First-principles data

- Al2SiO5/GaN(0001) interface with a nearby oxygen vacancy, 1.1 Å into the amorphous Al2SiO5 from interface 2, the N face, (000-1), of GaN against Al2SiO5, total charge 0, reaction: among the atoms of the O vacancy + H2, a step that breaks Al-Si and H-H and forms Al-H, Al-H, Al-H, O-Si and Si-H: r²SCAN+rVV10 (remark: one path at one site in one model; a more direct path may be much lower; not checked against measurements) ΔE_TS vs. neutral site + H2(g) 1.86 eV